Simulation summary

amorphous In-Ga-Zn oxide (In:Ga:Zn = 3:2:1), O atom (neighbours Ga at 1.88 Å (which has 6 O), In at 2.19 Å (6 O), In at 2.20 Å (6 O)), defect-free, quenched sample 5, 1 eV broadening, energy scale calibrated to ZnO's measured peak
functional: r²SCAN with a full core hole
remark: not checked against measurements; a learned potential made the glass
O K-edge absorption cross section at the 1st of 2 peaks: 1.07 Mb
O K-edge absorption cross section at the 2nd of 2 peaks: 0.94 Mb

amorphous gallium-zinc oxide (1:5 Ga:Zn), mean spectrum of 8 random O atoms, quenched, defect-free, sample ID 7, 1 eV broadening applied, energy calibrant: measured ZnO peak
functional: LAK with a full core hole on r²SCAN geometries
remark: not checked against measurements; a learned potential made the glass
O K-edge absorption cross section at the 1st of 2 peaks: 0.84 Mb
O K-edge absorption cross section at the 2nd of 2 peaks: 0.88 Mb

amorphous InGaZnO4 of low density (5.24 g/cm³), O atom (neighbours Ga at 1.83 Å (which has 4 O), Zn at 1.90 Å (3 O), In at 2.08 Å (6 O); 2.93 Å from the defect) at an O vacancy (charge 0; the missing O was bonded to 2 Ga and 2 Zn; nearest metals Ga at 1.5 Å, Ga at 1.6 Å, Zn at 2.5 Å, Zn at 3.3 Å and Zn at 3.6 Å), 1 eV broadening, energy scale calibrated to ZnO's measured peak
functional: r²SCAN with half a core hole
remark: not checked against measurements; a learned potential made the glass
O K-edge absorption cross section at the 1st of 3 peaks: 0.80 Mb
O K-edge absorption cross section at the 2nd of 3 peaks: 1.20 Mb
O K-edge XANES peak cross-section (peak 3 of 3): 0.86 Mb

amorphous In-Zn oxide (In:Zn = 1:3), O atom (neighbours Zn at 2.00 Å (which has 4 O), Zn at 2.00 Å (4 O), Zn at 2.09 Å (4 O), In at 2.16 Å (5 O); 3.21 Å from the defect) at an O vacancy (charge 0; the missing O was bonded to 2 In and 2 Zn; nearest metals In at 1.5 Å, In at 2.0 Å, Zn at 2.5 Å, Zn at 2.9 Å and Zn at 3.0 Å), 1 eV broadening, energy scale calibrated to ZnO's measured peak
functional: r²SCAN with a full core hole
remark: not checked against measurements; a learned potential made the glass; includes a lasting rearrangement of the glass
O K-edge absorption cross section at the 1st of 2 peaks: 1.14 Mb
O K-edge absorption cross section at the 2nd of 2 peaks: 0.45 Mb

amorphous indium-gallium oxide (2:1 In:Ga), O atom (neighbours Ga at 1.90 Å (which has 5 O), Ga at 1.91 Å (4 O), In at 2.25 Å (6 O), In at 2.43 Å (6 O); 3.97 Å from the defect) at an O vacancy (charge +2; the missing O was bonded to 1 In and 2 Ga; nearest metals Ga at 2.1 Å, In at 2.4 Å, Ga at 2.6 Å, In at 3.3 Å and In at 3.3 Å), broadening = 1 eV, energy calibrated to expt. ZnO peak
functional: r²SCAN with a full core hole
remark: not checked against measurements; a learned potential made the glass
O K-edge absorption cross section at the 1st of 3 peaks: 1.01 Mb
O K-edge absorption cross section at the 2nd of 3 peaks: 0.98 Mb
O K-edge XANES peak cross-section (peak 3 of 3): 0.38 Mb